r²SCAN with HSE06 band edges gives the Se_O defect in cubic indium oxide (atoms exchanged with reservoirs of the pure elements) (remark: not checked against measurements) a formation energy with the Fermi level at midgap of 3.69 eV and a most stable charge state with the Fermi level at midgap of 2 e.
r²SCAN+rVV10 gives the etch step (*Si)SiCl3 + HCl(g) → *SiH + SiCl4(g) (HCl breaking the last Si-Si back bond; once the site has reacted with 2 HCl) on Si0.5Ge0.5(100) (2×1) reconstruction with one Cl on each atom of the dimers (in-plane supercell area: 1.22 nm2) (remark: not checked against measurements; includes the strain of a crowded layer; one random arrangement of the alloy) a ΔE_ads before reaction (negative if bound) of -0.18 eV, an E_rxn, isolated reactants to isolated products of -1.52 eV, a reaction energy from the separated reactants to the adsorbed products, before desorption of -1.93 eV and an energy to desorb the gaseous product of 0.41 eV.
r²SCAN predicts that a Zn atom (bonded to 4 O; 3.97 Å from the defect) at interstitial H (charge +1; as a hydroxyl; nearest metals In at 2.6 Å, In at 2.6 Å, Zn at 2.8 Å, Ga at 3.0 Å and Ga at 3.0 Å) in low-density a-InGaZnO4 model with ρ = 5.53 g·cm⁻³ (remark: not checked against measurements; a learned potential made the glass; without the cell's charged background, about 0.2 eV higher per unit of positive charge; with the core hole its sign may differ) has an initial-state contribution to the Zn 1s binding energy shift from the average over Zn atoms in the defect-free film of 0.26 eV and an initial-state ΔBE(Zn 1s) vs. the same atom without the defect of 0.08 eV.
transition-state theory on r²SCAN+rVV10 predicts that the reaction [C2H3O2]* + MoO2Cl2 → Cl* + [C2H3O2]MoO2Cl* at a full inhibitor layer of acetic acid (bound by AcOH + OH* → C2H3O2* + H2O; 5.7 per nm²), less one molecule per cell, on wurtzite CoO(0001) with 5.7 bridging OH per nm² (a model of cobalt's native oxide) (1.40 nm² cell, gas at 10 Pa) (remark: not checked against measurements; from a constrained structure, not a true saddle; the product can fall back, so it assumes a further step that takes 1 s; with estimated vibrations) has a common logarithm of the net per-site reaction rate in s⁻¹ at 250 °C, competition from other reactions ignored of -8.7, a common logarithm of the net per-site reaction rate in s⁻¹ at 400 °C, competition from other reactions ignored of -6.8 and a common logarithm of the net per-site reaction rate in s⁻¹ at 550 °C, competition from other reactions ignored of -7.3.
r²SCAN predicts that a Zn atom (neighbours O at 1.98, 1.99 and 2.02 Å; H at 1.93 Å; nearest metal Ga at 2.92 Å; 1.77 Å from the defect) at an O vacancy holding one H (charge 0; as H on metal; the missing O was bonded to 2 Ga and 1 Zn; nearest metals Zn at 1.8 Å, Ga at 1.9 Å, Ga at 2.1 Å, Zn at 3.4 Å and Ga at 3.5 Å) in a-Ga-Zn-O (cation ratio Ga:Zn = 1:1) (remark: a learned potential made the glass; this form is never the stable one in HSE06) has a spin-up minus spin-down s-electron count in the atomic PAW sphere of 0.014 electrons, a np↑ − np↓ within the atomic PAW sphere of 0.013 electrons and a net spin of d character in the atom's projector augmented-wave sphere of 0.013 electrons.
HSE06 on r²SCAN geometries predicts that an O atom (neighbours In at 2.10 Å (which has 4 O), In at 2.10 Å (5 O), Zn at 2.12 Å (4 O), In at 2.18 Å (5 O); 2.77 Å from the defect) at an O vacancy (charge +1; the missing O was bonded to 4 In; nearest metals In at 1.9 Å, In at 2.1 Å, In at 2.1 Å, In at 2.5 Å and Zn at 3.2 Å) in amorphous indium gallium zinc oxide with an atomic ratio of In:Ga:Zn = 5:1:3 (remark: not checked against measurements; a learned potential made the glass; the structure isn't a minimum in HSE06; it may ionize in a larger cell; this form is never the stable one in HSE06) has a one-third of the trace of the ¹⁷O hyperfine tensor of -68.6 MHz, a ¹⁷O hyperfine tensor eigenvalue closest to zero of -58.1 MHz, a principal ¹⁷O hyperfine coupling constant of intermediate magnitude of -59.0 MHz and a largest-magnitude principal value of the ¹⁷O hyperfine tensor of -88.8 MHz.
harmonic transition-state theory on r²SCAN+rVV10//rev-vdW-DF2 predicts that the reaction AlH2(CH3)* → AlH2* + CH3* on Al-terminated Al3Ti(110) (remark: the same calculation in rev-vdW-DF2 missed its lab check on barriers) has a log10 kf(200 °C) in s⁻¹ of 6.9, a log10 kf(300 °C) in s⁻¹ of 7.9, a log10 kf(400 °C) in s⁻¹ of 8.6, a common logarithm of the rate constant of the back reaction in s⁻¹ per site, at 300 °C and unit coverages of 12.5 and a log10 γ at 300 °C, γ = reaction probability per gas-surface collision of 0.0.
PBEsol ΔSCF on r²SCAN+rVV10 geometries gives an O atom (in a molecule with no bond to the surface; bonded to H and C; accepting 2 H bonds from O, donating an H bond to O) of intact adsorbed BuOH on α-cristobalite SiO2(101) with 4.9 single silanols per nm² (coverage 0.61 per nm²) (remark: its lab check passed, but had no case like this) an O 1s BE (vs. E_vac of the adsorbate-free surface, one-point calibration to experiment) of 538.82 eV and an O 1s binding energy shift relative to the substrate peak of 0.87 eV.
PBE0-D3(BJ)//ωB97X-D3(BJ) gives electron-impact ion-pair formation of Si⁺ and O⁻ from gas-phase SiO (remark: not checked against measurements) a thermochemical threshold at 0 K of 14.66 eV.
r²SCAN+rVV10 gives single Ir atom on suspended single-layer 1H-MoS2 with one V_S in the top face (at the highest point of the minimum-energy path through the sheet) a height relative to the layer mid-plane (negative below) of -0.65 Å, an Ir Bader charge of -0.17 e, a Hirshfeld spin moment of Ir of 0.11 μB, a net magnetic moment (spin) of 1 μB, a minimum Ir–S separation of 2.20 Å and a minimum Ir–Mo separation of 2.37 Å.
r²SCAN predicts that the (H_i + H_i) complex in 2H-tungsten disulfide (No. 194) (2H polytype, at the measured lattice, charge 0, C2h symmetry, atom: the other of the defect's two H, with 1 H as neighbours) has a largest wavenumber from the one-atom partial Hessian (rest of the lattice frozen) of 2967 cm-1, an Einstein-oscillator wavenumber ν̃_E for one atom vibrating along its second-stiffest axis in an otherwise rigid lattice of 600 cm-1 and an Einstein wavenumber along the softest principal axis (all other atoms fixed) of 459 cm-1.
PBE0-D3(BJ)//ωB97X-D3(BJ) gives the reaction W(CO)3(N2)(g) + e⁻ → W(CO)2(N2)⁺(g) + CO(g) + 2e⁻ (remark: not checked against measurements) a thermochemical threshold at 0 K of 10.30 eV.